Zn diffusion in Cu (bulk); PBEsol (remark: the same calculation in r2SCAN missed its lab check); activation enthalpy of diffusion, including any defect formation enthalpy: 2.01 eV
the reaction MoHCp(CO)3* + H* → MoCp(CO)3* + H2* on Mo(110) precovered with 11.4 H per nm², 1.75 nm² cell; harmonic transition-state theory on optB88-vdW//rev-vdW-DF2 (remark: the same calculation in rev-vdW-DF2 missed its lab check on clean surfaces' barriers; it may split as it lands; the barrier may be far too high, as the path may not begin at the reactant's lowest pose; only an estimate, as no saddle converged; may be too fast, as any rise to the separated fragments isn't counted); log₁₀(k1/s⁻¹), forward step, per site with θ = 1 for each adsorbed reactant, T = 200 °C: 2.3; log₁₀(k1/s⁻¹), forward step, per site with θ = 1 for each adsorbed reactant, T = 300 °C: 4.0; log₁₀(k1/s⁻¹), forward step, per site with θ = 1 for each adsorbed reactant, T = 400 °C: 5.2
ordered Hf₀.₅Zr₀.₅O₂ [Pc, no. 7], rhodium-on-hafnium substitution (Rh_Hf), polar orthorhombic phase, Hf and Zr in alternate (001) planes, charge +1, spin 1, about C1 symmetry, nucleus: Rh with 6 O at 1.80 to 2.07 Å, part of the defect and with the most spin; r²SCAN on HSE06 geometries (remark: transition-metal guests' couplings missed their lab check; the orbital term is left out, and may be large); ¹⁰³Rh isotropic hyperfine coupling constant A_iso: 34.7 MHz; anisotropic ¹⁰³Rh hyperfine constant b (A∥ = a + 2b): -9.38 MHz
amorphous gallium-zinc oxide (1:1 Ga:Zn), Zn atom (bonded to 5 O at 1.93 to 2.28 Å), defect-free, melt-quenched sample 5; HSE06 on r²SCAN geometries (remark: such values missed their lab check; a learned potential made the glass); C_Q(⁶⁷Zn): 20.5 MHz
the aqueous cleavage of the Si-Si bond of Si(OH)3-Si(SiH3)2GeH3 (a cluster model of SiGe) by F⁻, 3 further explicit waters, etchant at 1 mol/L, associative path; ωB97M-V/C-PCM//B3LYP-D4 (remark: this method missed its lab check); G(product complex) − G(separated reactants) at 25 °C: -69.7 kJ/mol
the reaction Ni(CH3N(CH3)CH2CHN(CH3)CH3)* → Ni* + CH3N(CH3)CH2CHN(CH3)CH3* on Ni(111); r²SCAN+rVV10//rev-vdW-DF2 (remark: the same calculation in rev-vdW-DF2 missed its lab check); forward barrier Ea,fwd, referenced to the adsorbed reactant: 0.75 eV
ZnInGaO₄ [R3m, no. 160], gadolinium-on-gallium substitution (Gd_Ga), ordered supercell, charge state 0, isotropic average; PBEsol (partly with r²SCAN force constants) + T-matrix and Boltzmann transport (remark: the same calculation in r2SCAN missed its lab check; the real, disordered material conducts heat much less well); lattice thermal conductivity at 300 K for a defect concentration of 1 × 10¹⁷ cm⁻³: 22.7 W/(m·K); lattice thermal conductivity (LTC) with 1 × 10^18 defects/cm^3 at T = 300 K: 22.7 W/(m·K); κL at 300 K with 1 × 10¹⁹ defects/cm³: 21.9 W/(m·K); lattice thermal conductivity κL (300 K, 1e20 defects/cm³): 18.3 W/(m·K); κph (T = 300 K, n_def = 1 × 10²¹ cm⁻³): 11.2 W/(m·K)
substitutional C on the Si site near the Si₃N₄ surface covered with SiO₂, mixed N/O coordination (1 N, 3 O), 1.8 Å inside a-SiO₂ from interface 2; HSE06 (remark: one site in one model; a metastable level; includes a wider rearrangement of the stack; its depth differs with its charge; this method missed its lab check); ε(-1/-2) − E_VBM, a-Si₃N₄: 2.85 eV; separation between the amorphous Si₃N₄ conduction-band edge and the -1/-2 trap level, EC − Et: 1.59 eV; ε(-1/-2) − E_VBM, a-SiO₂: 5.19 eV; separation between the amorphous SiO₂ conduction-band edge and the -1/-2 trap level, EC − Et: 2.28 eV
gas-phase dissociation GaCl(NMe2)2⁺ → GaCl(NMe2) + NMe2⁺ (rearranged); ωB97M-V//ωB97X-D3(BJ) (remark: not checked against measurements); energy change on dissociation at 0 K: 1.04 eV
monoclinic ZrO₂, titanium-fluorine pair (Ti_Zr–Fᵢ), charge -2, spin 1/2, about C1 symmetry, nucleus: Zr with 7 O at 2.03 to 2.33 Å, 3.74 Å from the atom with the most spin; PBEsol on HSE06 geometries (remark: not checked against measurements); CQ(⁹¹Zr): -33.8 MHz
(101) surface of α-cristobalite SiO₂ with 4.9 Q³ silanols/nm², band of the symmetric Mo-Cl stretch of Cl bonded to Mo (one mode per cell) at the reacting site before the step O-MoCl4* + SiH4 → O-MoHCl3* + SiH3Cl (earlier: MoCl5 binds at O-H and loses Cl as HCl), in-plane cell area of 1.6 nm²; PBEsol; average length of the stretching bonds: 2.244 Å
reaction Al(CH3)2(Cp)* → Al(CH3)(Cp)* + CH3* on Al/Cu-terminated η2-CuAl(001) (axes b < c < a); optB88-vdW//rev-vdW-DF2 (remark: the same calculation in rev-vdW-DF2 missed its lab check); forward barrier Ea,fwd, referenced to the adsorbed reactant: 0.08 eV; apparent activation energy relative to the gas-phase reactant: -1.55 eV
diffusion of the interstitial N along the coincidence interface of Al3Sc(111) with Si-terminated 3C-SiC(111), 4:13 surface unit cells, twist angle 13.9°, in-plane strain in SiC of 4.1% and 4.1%; r2SCAN (remark: this method missed its lab check; an idealized interface); migration barrier along [10-1]: 2.48 eV; migration barrier along [-12-1]: 2.48 eV; lowest activation energy for migration along the boundary minus that in the bulk: 1.41 eV; migration barrier in the easiest direction minus the bulk's, plus the segregation energy: -0.45 eV
Cl/Al(100) at a coverage of 3.1 atoms/nm², recoil ejection of AlCl from the surface, kick along the outward normal to the group fragment of 1 Al and 1 Cl as a whole with ligands that it shared with its neighbours, which has 6 Al-Al and 1 Cl-Al bonds to the surface and whose Al lies 3.98 Å below the highest atom, 1.27 nm² cell at 0 K; r2SCAN (remark: this method missed its lab check on differences between elements' cohesive energies); frozen-atom removal energy (to take neutral fragment of 1 Al and 1 Cl far away with every atom frozen): 3.31 eV
sapphire (Al₂O₃), fluorine-zinc pair (F_O–Zn_Al), charge -1, spin 1/2, about C1 symmetry, nucleus: Al with 5 O at 1.81 to 2.02 Å and 1 F at 2.10 Å, 2.84 Å from the atom with the most spin; DD-PBE0 on HSE06 geometries (remark: this charge is never the stable one; the isotropic part lacks core polarization); isotropic ²⁷Al HFCC: 53.1 MHz; axial part b of the aluminum-27 hyperfine interaction (A∥ = A_iso + 2b): 4.03 MHz
interstitial H near the interface of ZrO2/SiO2 on Si(001), 0.7 Å into the amorphous SiO2 from interface 2, the first interface of SiO2 with ZrO2, bonded to 1 O at charge +1, bonded to 2 Zr at charge -1; r2SCAN (remark: one site in one model; the H stays a proton, with its electrons on the stack's own atoms; its depth differs with its charge; the same calculation in HSE06 missed its lab check); U_eff = E(q+1) + E(q−1) − 2E(q) at q = 0: -1.36 eV
reaction Co(iPr-dad)2* → Co(CH3CH(CH3)NCHCNCH(CH3)CH3)(iPr-dad)* + H* on Si-terminated CoSi2(111) precovered with 6.1 Co per nm², 1.49 nm² cell, iPr-dad: 1,4-diisopropyl-1,4-diazabutadiene; rev-vdW-DF2 (remark: this method missed its lab check on clean surfaces' barriers; it binds differently on the clean surface); ΔEa,app (covered − clean), with gas-phase reference states: -2.74 eV
homogeneous gas reaction in which PtF₆ and BCl₃ swap ligands to yield PtClF₅ and BCl₂F; ωB97M-V//ωB97X-D3(BJ); Eckart tunneling correction factor for the highest transition state at 100 °C: 1; Eckart tunneling correction factor for the highest transition state at 200 °C: 1; Eckart tunneling correction factor for the highest transition state at 300 °C: 1; Eckart tunneling correction factor for the highest transition state at 400 °C: 1
alpha-GaN, cadmium-iron pair (Cd_Ga–Fe_Ga), charge -1, spin 5/2, about Cs symmetry, nucleus: Ga with 4 N at 1.94 to 1.95 Å, 3.19 Å from the atom with the most spin, mean of 2 alike; DD-PBE0 on HSE06 geometries (remark: the isotropic part lacks core polarization); gallium-69 contact hyperfine constant: 6.39 MHz; anisotropic part (A∥ − a_iso)/2 of the ⁶⁹Ga hyperfine interaction: 0.94 MHz
amorphous Ga-Zn oxide (Ga:Zn = 2:1), Ga atom (with a share of the trapped electrons; neighbours O at 1.84, 1.91 and 1.95 Å; nearest metal Ga at 2.52 Å; 1.59 Å from the defect) at an O vacancy (charge 0; the missing O was bonded to 2 Ga and 1 Zn; nearest metals Ga at 1.5 Å, Ga at 1.6 Å, Zn at 2.4 Å, Zn at 3.1 Å and Ga at 3.2 Å); LAK ΔSCF on r²SCAN geometries (remark: not checked against measurements; a learned potential made the glass); Ga 2p core-level binding energy shift relative to the Ga average in the defect-free film: -0.53 eV
IrO₂ [P4₂/mnm, no. 136], Inᵢ migration; RPBE on r²SCAN geometries (remark: not checked against measurements; a structure wasn't relaxed in its final electronic state); dissolution energy of In at the rate-limiting saddle point (reference: bulk indium): 4.55 eV
wurtzite AlN [P6₃mc, no. 186], yttrium-vacancy pair (Y_Al–V_Al), charge 0, spin 3/2, about Cs symmetry, nucleus: Al with 4 N at 1.87 to 1.88 Å, 1.88 Å from the atom with the most spin, mean of 2 alike; HSE06 (remark: the isotropic part lacks core polarization); ²⁷Al principal hyperfine constant Aii (smallest in magnitude): -8.69 MHz; intermediate-magnitude principal value of the ²⁷Al hyperfine tensor: -9.77 MHz; largest-magnitude principal component of A(²⁷Al): -9.95 MHz
reaction Sc(acac)3(g) + SiH4(g) → ScSi(s) + 9/4 CH3C(O)CHCCH2(g) + 15/4 CO(g) + 23/4 H2(g), acac: acetylacetonate; rev-vdW-DF2 (remark: this method missed its lab check, putting depositions too far uphill); electronic contribution to the reaction energy: 14.67 eV; ΔG at 200 °C with each gas at 1 bar: 6.46 eV; ΔG at 300 °C with each gas at 1 bar: 5.02 eV; ΔG at 400 °C with each gas at 1 bar: 3.57 eV
Cr/Rh(111) (single adatom); PBEsol (remark: functionals disagree on its spin); adatom–Rh bond length (shortest) at the lowest-barrier diffusion transition state: 2.33 Å; saddle-point height over the outermost atom of the clean surface, lowest-energy hopping path: 1.88 Å; net Bader charge at the saddle point of the lowest-energy hopping path: 0.70 e; magnitude of the Hirshfeld atomic spin population N↑ − N↓ of the adatom at the easiest hop's saddle point: 3.52 μ_B
adsorbed NH₂ on Al-terminated Ni₂Al₃(10-11); rev-vdW-DF2; net Bader charge of the adsorbate: -0.87 e; adsorption-induced work function shift Δφ for a surface area of 1.21 nm² per adsorbate: -0.28 eV; harmonic ν_max of the adsorbate: 3401 cm-1
a shorted capacitor of wurtzite Al0.67Sc0.33N (0001) between Ti-ended TiN(111) electrodes, 8 cation planes thick, ordered alloy with zigzag chains of the rarer cation, rock-salt TiN strained to fit the film, single domain, with Si in place of all the outermost cations at its top interface, polarized away from the top interface; PBEsol with a finer k-mesh on r²SCAN+rVV10 geometries (remark: the same calculation in HSE06 missed its lab check; the electrode is strained by up to 5.6%; an interface reacted; carriers spilled into the film in r2SCAN+rVV10, so barriers and fields reflect a pinned band edge, not the interface); electron Schottky barrier height with polarization pointing away from the interface: -0.46 eV; electron barrier Φe at the interface with positive bound polarization charge: 1.63 eV; hole barrier Φh at the interface with negative bound polarization charge: 3.50 eV; hole Schottky barrier height with polarization pointing toward the interface: 1.41 eV
vacant O site near the interface of orthorhombic-phase HfO₂(100) on amorphous SiO₂, 1.8 Å into orthorhombic HfO₂ from interface 1, site bonded to 3 Hf; HSE06 (remark: one site in one model; a metastable level; this method missed its lab check); ε(+1/0) above the valence band of orthorhombic-phase HfO₂: 3.97 eV; thermodynamic (+1/0) charge-state transition level below the CB minimum of orthorhombic-phase HfO₂: 2.06 eV; ε(+1/0) − E_VBM, a-SiO₂: 4.53 eV; separation between the amorphous SiO₂ conduction-band edge and the +1/0 trap level, EC − Et: 2.94 eV; ε(0/-1) above the valence band of orthorhombic-phase HfO₂: 5.20 eV; thermodynamic (0/-1) charge-state transition level below the CB minimum of orthorhombic-phase HfO₂: 0.83 eV
In_Ni defect 4.3 Å beneath the Al-terminated (100) surface of NiAl; r²SCAN+rVV10 on rescaled rev-vdW-DF2 geometries (remark: the same calculation in rev-vdW-DF2 missed its lab check on pure metals; the clean slab may be magnetic); In-for-Ni substitutional energy with μ(In) = E(InH₃, gas) − (3/2)E(H₂, gas) and μ(Ni) = E(FM bulk Ni) per atom: 1.21 eV
SiO₂/Si₀.₇₅Ge₀.₂₅(001) strained to Si, Ge atom (bonded to 3 Si at 2.40 to 2.55 Å; 2.0 Å from the defect's centre; 7.3 Å into the Si0.75Ge0.25 from the interface) at a Ge vacancy (charge 0; 6.3 Å into the Si0.75Ge0.25 from the interface) in a stack; PBEsol ΔSCF on HSE06 geometries (remark: atoms' shifts narrowly missed their lab check; one small model of the interface; the alloy is an ordered stand-in); final-state (screening) contribution to the Ge 2p binding energy shift relative to the same atom in the defect-free structure: -0.30 eV
Al2Ti [Cmmm], interstitial N next to a vacancy of Al, vacancy on the 2b Al site, with the a axis shorter than b; r²SCAN + defect scattering theory (remark: not checked against measurements); direction-averaged residual resistivity per atomic percent in the dilute limit: 22.2 μΩ cm per at.%; a-axis residual resistivity per atomic percent in the dilute limit: 14.4 μΩ cm per at.%; dilute-limit defect resistivity per at.% for current along b: 21.2 μΩ cm per at.%; c-axis residual resistivity per atomic percent in the dilute limit: 31.1 μΩ cm per at.%
Al₂O₃ on the As-terminated (001) face of In₀.₅Ga₀.₅As, As atom (bonded to 3 As at 2.47 to 2.49 Å; 0.1 Å from the defect's centre; 8.4 Å into the In0.5Ga0.5As from the interface) at a Ga vacancy (charge +1; 8.4 Å into the In0.5Ga0.5As from the interface) in a stack; PBEsol ΔSCF on HSE06 geometries (remark: atoms' shifts narrowly missed their lab check; one small model of the interface; the alloy is an ordered stand-in; atoms move off their sites); As 3d binding energy minus its average over interior sites of the In₀.₅Ga₀.₅As without the defect: 1.18 eV; initial-state contribution to the As 3d core-level shift relative to the mean line position inside defect-free In₀.₅Ga₀.₅As: 1.22 eV; total As 3d BE shift minus its initial-state part (ref. mean line inside defect-free In₀.₅Ga₀.₅As): -0.04 eV
ordered Mg₀.₅Zn₀.₅O [Pmc2₁, no. 26], chlorine-on-oxygen substitution (Cl_O), ordered alloy structure, 2a position with a local environment of 2 Mg and 2 Zn, site–neighbour distances averaging 1.98 Å; HSE06; minimum Cl–Mg interatomic distance in charge state +1: 2.37 Å; off-center distance of the Cl dopant, charge state +1: 0.11 Å